Simulation summary

PBEsol predicts that AuAgSb4 (P2/m) has a frequency of the lowest Γ-point optical mode (negative values denote imaginary frequencies) of 58.50 cm⁻¹.
r2SCAN gives Rb2P3N3 (Fmmm) (remark: doubtful) a directional harmonic mean hole mass ⟨1/mh*⟩⁻¹ of 0.561 m0.
evGW0@r2SCAN predicts that Be2Zn3S4Se (I-4m2) (+2.4% [100]/[001] shear strain) has a calculated electronic band gap of 4.25 eV.
PBEsol predicts that CsSiSe3 (P-1) (remark: without LO-TO splitting) has a highest Γ-point phonon frequency of 458 cm⁻¹.
HSE06+BSE gives SrSiF6 (Fm-3m) (on the lattice of SrTiF6) a binding energy of the first direct exciton of 2.288 eV and a real part of the complex refractive index at 589 nm with excitonic effects of 1.367.
optB88-vdW predicts that double perovskite Sr2AlTaO6 has a V/N of 12.0 Å^3/atom.
r2SCAN predicts that In4PAsSb2 (Pmm2) has a longest In bond length in the first coordination shell of 2.801 Å.
HSE06 predicts that Al5Sn (Cmmm) has a density of states within about 0.2 eV of the Fermi energy of 0.365 states/eV per atom.
MACE-MPA-0 (machine-learned potential) predicts that YPdAgGe2 (I-4m2) has a frequency of the lowest Γ-point optical mode (negative values denote imaginary frequencies) of 63.73 cm⁻¹.
optB86b-vdW predicts that Y3Sc2GaN6 (C2/m) (remark: doubtful: it includes the strain energy of another functional's geometry) has a formation energy from the elements of -1.63 eV per atom.
CAM-B3LYP predicts that SnO2 (Pbca) (remark: doubtful: this method may have relaxed the cell to another structure than the given one) has a calculated min. direct gap of 5.469 eV. Experimentally, SnO2 (tetragonal, P42/mnm) has a band gap of 3.6 eV.
LDA predicts that ScRhCu2 (P4/mmm) has a V/N of 13.3 Å^3/atom.